Task: estimate the GGA-PBE result for La3Pt3Bi4 (space group I-43d).
Answer: volume 27 Å³/atom

Q: What does r2SCAN+rVV10 give for monoclinic PdN2O6 (space group P21/c)?
A: The volume is 12 Å³/atom.

Task: estimate the r2SCAN+rVV10 result for monoclinic SiAs (space group C2/m).
Answer: volume 23 Å³/atom

Q: What does r²SCAN give for KPbIF4 (space group I4mm)?
A: The volume is 21 Å³/atom.